Calculated properties

r2SCAN gives tetragonal AsS4Sc (space group I-4, No. 82) an average volume per atom of 26 Å³/atom.

PBEsol predicts that a neutral native Cs interstitial in orthorhombic AgAsCs2 (space group Cmcm, No. 63) (supercell of 32 atoms) has a calculated maximum gap around the Fermi energy of 0.914 eV and a calculated HOMO-LUMO gap of 0.000 eV.

r2SCAN gives a Si-on-Ge substitution (8-fold site) in orthorhombic Ge3InPt4Y2 (space group C222, No. 21) (1 out of 9) a DOS within ~0.4 eV of E_F of 0.501 states/eV per atom.

r2SCAN gives Bi substituting for Sc (next to 3 Sb, 2 Sc and 3 Te) in Sc10Sb3Te3 (space group P-62m) (1 in 20) a DOS within ~0.4 eV of E_F of 0.758 states/eV per atom.

PBEsol predicts that a Co-on-Si substitution in hexagonal Hf5Si3 (space group P63/mcm, No. 193) (1 out of 12) has an energy of substitution of 2.0 eV.

r2SCAN predicts that the (10-11) surface of BaZn2Sb2 (space group P-3m1) (10.5 Å film) has a mean nearest-neighbor separation of 2.807 Å, a film thickness measured between the outermost atomic centers of 7.493 Å and a minimum interatomic distance of 2.575 Å.

rev-vdW-DF2 predicts that a neutral Au-on-As antisite defect in rhombohedral As2AuCs3K2 (space group R-3m, No. 166) (32-atom simulation cell, with respect to the elemental phases) has a formation energy of 1.8 eV.

PET-OMat-S+D3(BJ) (machine-learned potential) predicts that monoclinic Bi6S2Se4Te3 (space group Cm, No. 8) has an average volume per atom of 29 Å³/atom.

r2SCAN predicts that the (100) monoclinic Pt7Rh3 surface (space group C2/m, No. 12) (film 6.9 angstroms in thickness) has a workfunction of 4.7 eV.

r2SCAN+D3(BJ) gives the (100) surface of Rh4Zn3Sb (space group I4/mmm) (10.8 Å film) a workfunction of 4.7 eV.

HSE06 gives a Si-on-Ge substitution in orthorhombic Ga2GeNa2S6 (space group Fdd2, No. 43) (1 out of 4) a calculated maximum gap around the Fermi energy of 3.904 eV and a calculated HOMO-LUMO gap of 3.904 eV. When undoped Ga2GeNa2S6 (orthorhombic, Fdd2) is measured, the band gap is 3.29 eV.

r2SCAN gives tetragonal HfMoZr (space group I4mm, No. 107) a unit cell dimension a of 3.391 Å, a length of lattice vector c of 10.47 Å, a density of 10.08 g/cm³, a mean nearest-neighbor separation of 2.847 Å and a minimum interatomic distance of 2.837 Å.